DFT results

gas-phase oxidative addition Ru(cod)(CO)2 + SiH2Cl2 → Ru(SiH2Cl)(cod)Cl(CO)2, cod: 1,5-cyclooctadiene by ωB97X-D3(BJ) -> Si-Cl distance (broken bond, in the product) 2.84 Å, Si-Cl Mayer bond order (broken bond, in the product) 0.11, Ru-Si distance (new bond in the product) 2.35 Å, Ru-Si Mayer bond order (new bond in the product) 0.84, Ru-Cl distance (new bond in the product) 2.44 Å, Ru-Cl Mayer bond order (new bond in the product) 0.83
encounter complex for gas-phase conversion of RhCl(PF₃)₂ and SiH₂I₂ into RhI(PF₃)₂ and SiH₂ClI by ligand exchange, in the singlet electronic state by ωB97X-D3(BJ) -> Si-Cl distance (bond that the reaction forms) 2.94 Å, Si-Cl Mayer bond order (bond that the reaction forms) 0.19
the reactant complex of the gas-phase insertion SiH2Cl2 + GeH2 → GeH2ClSiH2Cl, singlet by ωB97X-D3(BJ) -> Si-Cl distance (bond that the reaction breaks) 2.08 Å, Si-Cl Mayer bond order (bond that the reaction breaks) 1.00, Si-Ge distance (bond that the reaction forms) 3.41 Å, Si-Ge Mayer bond order (bond that the reaction forms) 0.09, Ge-Cl distance (bond that the reaction forms) 2.63 Å, Ge-Cl Mayer bond order (bond that the reaction forms) 0.30
gas-phase ligand-exchange TS for SiHCl₃ + SiF₄ → SiHCl₂F + SiClF₃, on the S = 0 spin surface by ωB97X-D3(BJ) -> Si-Cl distance (forming bond) 2.17 Å, Si-Cl Mayer bond order (forming bond) 0.83